First-principles data

With DFT (r2SCAN), we obtain for Au₅Zn₂Al₂ intermetallic in C2/m a volume per atom of 16.7 A^3/atom.